Computed values

B20 CoSi [P213], Fe substituting for Co, 6.25% Fe
functional: DFT-PBEsol
a-axis lattice constant: 4.388 Å
⟨d_NN⟩ (dopant site, 13-fold coordination): 2.511 Å
volumetric strain based on volume per atom: 0.136 %

AlN [F-43m], (110) surface, 7.8 Å film
functional: DFT-PBEsol
ionisation energy: 5.47 eV
experiment: AlN (P63mc): ionisation energy 9.5 eV (air-exposed epitaxial film, unchanged after sputter and anneal, synchrotron ARUPS)